DFT results

crystal  space group  case  theory  result
FeRu3  Pm-3m  (221) facet  r2SCAN meta-GGA  γ_surf 2.64 J/m2
Sc8O7  P2/c  -  r2SCAN meta-GGA  mass per unit volume 4.37 g/cc; cohesion energy 6.41 eV/atom; total DOS at the Fermi energy 0.354 per eV per atom
Ba2C  C2/m  -  r2SCAN meta-GGA  maximum magnetic moment on an individual atom 0.46 μ_B; μ_0M 0.00 T; modulus of the electron spin polarization P(E_F) 0.00 %; E(lowest non-FM order) − E(FM) -12.1 meV per magnetic atom
Ge2NbO6  C2/c  -  r2SCAN meta-GGA  mass per unit volume 5.69 g/cc; E_compound − E_competing phases 54 meV per atom; cohesion energy 5.60 eV/atom